First-principles data

With PBE, we obtain for ZnPtSe2 (P-3m1) an energy of formation of -0.2 eV per atom.